[PBE+D4] Ga2In4As3Sb3 (space group Amm2, No. 38), at a pressure of 6 GPa: DOS within ~0.4 eV of E_F = 0.327 states/eV per atom
[DFT (PBEsol)] FeCu2Ca3O6 (space group P4/mmm, No. 123), (001) in-plane biaxial strain of +1%: strain along the (001) plane normal = -0.435 %
[MS2] WMoSi4 (space group P2) (remark: doubtful: it includes the strain energy of another functional's geometry): formation energy per atom = -0.25 eV per atom
[SCAN] Ag6AsPO8 (space group P23, No. 195), at a pressure of 16 GPa (remark: doubtful): DOS within ~0.4 eV of E_F = 0.044 states/eV per atom